Computed values

Calculations on the reaction COH* → CO* + H* on Si-terminated IrSi(011) (axes b < a < c) with optB88-vdW//rev-vdW-DF2 (remark: the same calculation in rev-vdW-DF2 missed its lab check) yield a forward activation barrier from the adsorbed reactant of 0.72 eV.
With r²SCAN+rVV10//rev-vdW-DF2, we obtain for the reaction CHC(O)CF2O* → CHC(O)CFO* + F* on Cu(111) (remark: the same calculation in rev-vdW-DF2 missed its lab check) a forward activation barrier from the adsorbed reactant of 0.17 eV.
Calculations on the dissociation of adsorbed RuF3 into adsorbed RuF2 and adsorbed F on the Ru/Si-terminated (110) surface of CsCl-type RuSi with r²SCAN+rVV10//rev-vdW-DF2 (remark: the same calculation in rev-vdW-DF2 missed its lab check) yield a forward activation barrier from the adsorbed reactant of 0.47 eV.
Calculations on the reaction AlHBr* → AlH* + Br* on Al-terminated Al3Ti(110) with optB88-vdW//rev-vdW-DF2 (remark: the same calculation in rev-vdW-DF2 missed its lab check; the top lies below the separated reactants or products) yield a forward activation barrier from the adsorbed reactant of 0.22 eV.
With optB88-vdW//rev-vdW-DF2, we obtain for the reaction Sc(Me-amd)* → Sc* + Me-amd* on Al/Sc-terminated Al3Sc(111) (Me-amd: N,N'-dimethylacetamidinate) (remark: the same calculation in rev-vdW-DF2 missed its lab check) a forward activation barrier from the adsorbed reactant of 1.75 eV.
Calculations on SiCl2N(C(CH3)(NCH3))(CH3)* + Cl* formation from SiCl3N(C(CH3)(NCH3))(CH3)* on (100)-oriented, nickel-terminated δ-Ni2Si (axes chosen so that b < a < c) with RPBE//rev-vdW-DF2 (remark: a lower, chelated state may have been missed; DFT didn't follow the whole path; the reactant is unbound in this method, so this means little) yield a forward activation barrier from the adsorbed reactant of 0.74 eV.
With rev-vdW-DF2, we obtain for the elementary step AlH3Br* → AlH3* + Br* on the Al-terminated (110) surface of γ-TiAl (remark: this method missed its lab check; a bond is so stretched that an adsorbate may be little more than its pieces) a forward activation barrier from the adsorbed reactant of 0.58 eV.
With optB88-vdW//rev-vdW-DF2, we obtain for the elementary step Al(CH3)2F* → Al(CH3)2* + F* at the Al/Co-terminated (110) surface of CoAl (remark: the same calculation in rev-vdW-DF2 missed its lab check) a forward activation barrier from the adsorbed reactant of 0.53 eV and a transition-state level on the energy profile, with the gas-phase reactant as zero of -0.80 eV.